At the r2SCAN+rVV10 with HSE06 band edges level, the tetragonal Si3Ge(112) [diamond structure (110)]/orthorhombic MgSiN2(010) interface shows a valence band step from the substrate to the film of 2.76 eV and a conduction band step from the substrate to the film of -2.01 eV.

According to r2SCAN+rVV10 with HSE06 band edges, the cubic SrF2(111)/tetragonal LaOF(101) interface has a valence band step from the substrate to the film of -2.90 eV and a conduction band step from the substrate to the film of -0.220 eV.

At the r2SCAN+rVV10 with HSE06 band edges level, the 4H-CdBr2(0001) [4H polytype]/hexagonal MnTe(10-10) interface shows a valence band step from the substrate to the film of -2.58 eV and a conduction band step from the substrate to the film of 0.240 eV.

At the r2SCAN+rVV10 with HSE06 band edges level, the cubic BaF2(111)/orthorhombic RuSb2(010) interface, fit 3 shows a valence band step from the substrate to the film of -4.76 eV and a conduction band step from the substrate to the film of 3.55 eV.

According to r2SCAN+rVV10 with HSE06 band edges, the trigonal La2O3(0001)/InSe(0001) [P6_3/mmc] interface has a valence band step from the substrate to the film of -0.315 eV and a conduction band step from the substrate to the film of 3.84 eV.

According to r2SCAN+rVV10 with HSE06 band edges, the cubic LiBr(100)/perovskite KMgH3(110) interface, fit 2 has a valence band step from the substrate to the film of -0.636 eV and a conduction band step from the substrate to the film of 1.88 eV.

At the r2SCAN+rVV10 with HSE06 band edges level, Fm-3m NaCl(100) on R-3m Ba3V2O8(01-12) shows a valence band step from the substrate to the film of -0.0432 eV and a conduction band step from the substrate to the film of 1.30 eV.

According to r2SCAN+rVV10 with HSE06 band edges, the cubic SrS(100)/half-Heusler TmNiSb(110) interface (remark: 4f levels left out) has a valence band step from the substrate to the film of -2.35 eV and a conduction band step from the substrate to the film of 0.684 eV.

According to r2SCAN+rVV10 with HSE06 band edges, the rock-salt MgO(100)/cubic MgSe(100) interface has a valence band step from the substrate to the film of -1.57 eV and a conduction band step from the substrate to the film of 2.58 eV.

At the r2SCAN+rVV10 with HSE06 band edges level, the rock-salt KF(100)/tetragonal K2PtCl4(111) interface shows a valence band step from the substrate to the film of -2.35 eV and a conduction band step from the substrate to the film of 2.98 eV.

At the r2SCAN+rVV10 with HSE06 band edges level, the cubic GaAs(110)/rhombohedral BiFeO3(11-20) interface shows a valence band step from the substrate to the film of 2.24 eV and a conduction band step from the substrate to the film of 0.166 eV.

According to r2SCAN+rVV10 with HSE06 band edges, P63mc PbI2(0001) [4H polytype] on R-3m MgB9N(0001) has a valence band step from the substrate to the film of -1.08 eV and a conduction band step from the substrate to the film of -1.23 eV.

At the r2SCAN+rVV10 with HSE06 band edges level, F-43m InP(110) on Pnma CaSnO3(010) shows a valence band step from the substrate to the film of 2.36 eV and a conduction band step from the substrate to the film of -0.470 eV.

At the r2SCAN+rVV10 with HSE06 band edges level, the tetragonal GeO2(110)/cubic C(110) interface shows a valence band step from the substrate to the film of -1.44 eV and a conduction band step from the substrate to the film of -2.99 eV.

At the r2SCAN+rVV10 with HSE06 band edges level, the cubic RbCl(100)/hexagonal InGaO3(10-12) interface shows a valence band step from the substrate to the film of 1.04 eV and a conduction band step from the substrate to the film of 4.03 eV.

At the r2SCAN+rVV10 with HSE06 band edges level, Fm-3m KBr(100) on Fm-3m Tl2PtCl6(100) shows a valence band step from the substrate to the film of 0.0842 eV and a conduction band step from the substrate to the film of 3.04 eV.

According to r2SCAN+rVV10 with HSE06 band edges, the cubic SrO(100)/monoclinic HfZrO4(001) [ferroelectric hafnia (100)] interface has a valence band step from the substrate to the film of 1.02 eV and a conduction band step from the substrate to the film of 0.0787 eV.

At the r2SCAN+rVV10 with HSE06 band edges level, the cubic NaF(100)/cubic CsH(100) interface shows a valence band step from the substrate to the film of -4.08 eV and a conduction band step from the substrate to the film of 1.53 eV.

According to r2SCAN+rVV10 with HSE06 band edges, the cubic InP(110)/tetragonal MgH2(110) interface has a valence band step from the substrate to the film of 2.16 eV and a conduction band step from the substrate to the film of -1.34 eV.

According to r2SCAN+rVV10 with HSE06 band edges, the orthorhombic Sb2Se3(100)/cubic IrP3(110) interface has a valence band step from the substrate to the film of -1.01 eV and a conduction band step from the substrate to the film of -0.367 eV.

According to r2SCAN+rVV10 with HSE06 band edges, the hexagonal BeO(10-10)/rhombohedral RbNdS2(10-14) interface, fit 2 (remark: 4f levels left out) has a valence band step from the substrate to the film of -2.39 eV and a conduction band step from the substrate to the film of 4.13 eV.

According to r2SCAN+rVV10 with HSE06 band edges, the ferroelectric orthorhombic HfO2(100)/orthorhombic ScAlN2(010) [wurtzite (10-10)] interface has a valence band step from the substrate to the film of -2.39 eV and a conduction band step from the substrate to the film of -0.557 eV.

According to r2SCAN+rVV10 with HSE06 band edges, the SiO2(001) [P4_12_12]/rhombohedral InSe(0001) interface has a valence band step from the substrate to the film of -3.22 eV and a conduction band step from the substrate to the film of 3.22 eV.

At the r2SCAN+rVV10 with HSE06 band edges level, P63/mmc BN(0001) on Pbam Ca2SnO4(010) shows a valence band step from the substrate to the film of 1.05 eV and a conduction band step from the substrate to the film of 2.09 eV.